DFT results

compound & symmetry & system & method & calculated band-gap energy [eV] \\
\hline
Mg4ZnSe5 & I-4m2 & (100) surface, 8.3 Å film & hybrid DFT (HSE06) & 3.50 \\